Simulation summary

| compound | space group | case | theory | remark | result | experiment |
|---|---|---|---|---|---|---|
| zinc-blende aluminium antimonide | - | (110) surface plane, slab thickness = 4.4 Å | PBE+D3(BJ) | doubtful: it includes the strain energy of another functional's geometry | surface energy per unit area 0.68 J/m2 | - |
| Ta₂PdSe₆ | - | ultrathin sheet | optB88-vdW | - | average DOS within approximately ±0.4 eV of the Fermi level 0.177 states/eV per atom | - |
| monoclinic Ta₂NbVN₄ | Cm, No. 8 | v_Ta[0] (site 1 of 2), supercell size: 24 atoms | PBE | - | average DOS within approximately ±0.4 eV of the Fermi level 0.279 states/eV per atom; spin polarization near EF 22.48 %; net magnetic moment of the simulation cell (spin only) 1.289 μB; maximum local spin moment 0.729 μB | - |
| rhombohedral HfZr₂S₃ | R32, No. 155 | - | MACE-MPA-0 (machine-learned potential) | - | average volume per atom 17.5 Å3/atom | - |
| sphalerite zinc telluride | - | (110) surface plane, slab thickness = 13.1 Å | HSE06@PBE | - | electron affinity (EA) 3.38 eV | ZnTe (cubic, F-43m): electron affinity = 3.5 eV |
| Zr2Sn2S7Se | Cm | neutral Sn interstitial, 24-atom cell | r2SCAN | - | calculated electronic gap between occupied and empty levels 0.000 eV | - |
| monoclinic ordered W₀.₅Mo₀.₅Se₁.₇₅Te₀.₂₅ | Pm, No. 6 | - | GFN1-xTB (tight binding) | - | calculated largest energy gap near the Fermi level 0.889 eV; calculated electronic gap between occupied and empty levels 0.889 eV | - |
| tungsten(IV) selenide (WSe₂) | - | Se_W[0] in a sheet, in the tungsten-rich limit, using a cell of 36 atoms | PBEsol | - | defect formation energy 5.75 eV | - |